DFT results

| compound | space group | system | method | remark | result |
|---|---|---|---|---|---|
| Be₃Zn₃Si₅GeAs₁₂ | P1, No. 1 | - | HSE06 | - | calculated bandgap 1.71 eV |
| BaPdSn₃ | - | (100)-oriented film, ~10 Å thick, outermost Pd replaced by Pt | PBEsol | doubtful | N(E) within ~0.2 eV of E_F 0.473 states/eV per atom |
| TeAsCl | P3m1, No. 156 | two-dimensional structure, 1L | rVV10 | - | calculated minimum direct band gap 1.941 eV |
| MgScIr2Ga2 | P-3m1 | (11-20) surface, 6.5 Å film | PET-OMat-S (machine-learned potential) | - | surface energy σ 1.41 J m⁻² |
| Cs₂SiH₆ | Fm3̄m, No. 225 | - | PET-MAD-S 1.6 (machine-learned potential) | - | cell volume per atom 17.3 A^3/atom |
| NaAg₃S₂ | Fd3̄m, No. 227 | V_{S}[0], supercell size: 24 atoms, reference: pure elements | HSE06 | doubtful: it includes the strain energy of another functional's geometry | ΔE_f 1.94 eV |
| Mg₄AgGa₅ | P4/mmm, No. 123 | - | r²SCAN+SOC | doubtful | N(E) within ~0.2 eV of E_F 0.295 states/eV per atom |
| VCoGe | F4̄3m, No. 216 | neutral vanadium on the Co site, simulation box of 24 atoms | r2SCAN | - | average displacement of first-nearest-neighbor atoms away from the defect site 0.072 Å; largest host-atom relaxation distance 0.130 Å |
| ordered MoS₁.₇₅Te₀.₂₅ | Cm, No. 8 | V_{S}[0] (site 4 of 7), supercell size: 24 atoms, reference: pure elements | HSE06+D3(BJ) | doubtful: it includes the strain energy of another functional's geometry | ΔE_f 3.78 eV |
| SrPd₂In(101̄0) slab | P6₃/mmc, No. 194 | t_film = 11.9 Å | PBEsol | - | workfunction 3.51 eV |
| TaPd₃(0001) slab | P6₃/mmc, No. 194 | t_film = 11.5 Å | GAM | - | N(E) within ~0.2 eV of E_F 0.587 states/eV per atom |
| TiTa₂Ru₅Al₂ | P4/mmm, No. 123 | Fe_{Ru} (next to 8 Al), 10% Fe doping | HSE06 | - | N(E) within ~0.4 eV of E_F 0.188 states/eV per atom |
| USbS | P4/nmm | (100) surface, 4.0 Å film | r2SCAN | - | workfunction 4.27 eV |
| Hf₂Cu₂Ga(101) slab | P4/mbm, No. 127 | t_film = 13.2 Å | PBEsol | - | workfunction 3.74 eV |
| LaRhP | I41md | Y substituting for La, 1 in 10 | HSE06 | - | N(E) within ~0.4 eV of E_F 0.394 states/eV per atom |
| MgAgAs-type ErAuSn | - | - | HSE06 | - | calculated bandgap 0.00 eV |
| MnNi₇ | Fm3̄m, No. 225 | Ti_{Mn}, 1 out of 4 | r2SCAN | doubtful | total spin magnetic moment of the cell 29.12 Bohr magnetons |
| Ag₂GeS₂Se(110) slab | Cmc2₁, No. 36 | t_film = 6.0 Å | r2SCAN | - | surface energy σ 0.31 J m⁻² |
| Mg₅Cu(101̄0) slab | P6̄2m, No. 189 | t_film = 4.6 Å | TM | doubtful: it includes the strain energy of another functional's geometry | surface energy σ 1.03 J m⁻² |
| KCr₃O₈ | P1̄, No. 2 | V_{Cr}[0] (4-fold site), simulation box of 36 atoms | HISS | - | calculated max. energy gap near E_F 1.770 eV; calculated occupied-unoccupied gap 1.770 eV; total spin magnetic moment of the cell 5 Bohr magnetons; maximum local spin moment 2.562 Bohr magnetons |
| W₂B | I4/mcm, No. 140 | P_{B}, 1 out of 8 | r²SCAN+SOC | - | N(E) within ~0.4 eV of E_F 0.503 states/eV per atom |
| Ti₈Nb | I4/mmm, No. 139 | - | PBEsol | without LO-TO splitting | highest-frequency Γ mode without LO–TO splitting 233 cm⁻¹ |
| LaCoBC(100) slab | P4/nmm, No. 129 | t_film = 9.3 Å | vdW-DF-cx | - | workfunction 3.15 eV |
| ordered Zn₀.₂₅Cd₀.₇₅Se₂ | R3̄, No. 148 | - | PBEsol | - | electron effective mass 0.26 m₀ |
| Cs₂VCl₄Br₂ | I4/mmm, No. 139 | - | optB86b-vdW | - | N(E) within ~0.4 eV of E_F 0.456 states/eV per atom; spin polarization near the Fermi level 98.91 %; maximum local spin moment 1.034 Bohr magnetons |
| GeSiC(100) slab | I4̄m2, No. 119 | t_film = 8.3 Å | PBEsol | - | workfunction 4.58 eV |
| Y₂Ge₂Bi | P4/mbm, No. 127 | V_{Ge}[0], supercell size: 30 atoms, reference: pure elements | PET-OMat-S (machine-learned potential) | - | ΔE_f 1.01 eV |
| Ag₂Al₂SSe₃ | C2, No. 5 | - | PBEsol | - | electron effective mass 0.15 m₀ |
| CaAu₂AgAl₂(112̄0) slab | P3̄m1, No. 164 | t_film = 11.1 Å | MACE-MPA-0 (machine-learned potential) | - | surface energy σ 0.88 J m⁻² |
| V₂O₃ | C2/m, No. 12 | - | BLYP | - | N(E) within ~0.2 eV of E_F 0.644 states/eV per atom |
| Cd4STe3 | P-4m2 | neutral S-on-Te antisite (site 1 of 2), 32-atom cell, from the pure elements | MS1 | doubtful: it includes the strain energy of another functional's geometry | ΔE_f -0.25 eV |
| RbSnCl₃(010) slab | Amm2, No. 38 | t_film = 11.4 Å | PBEsol+D3 | doubtful: it includes the strain energy of another functional's geometry | surface energy σ 0.12 J m⁻² |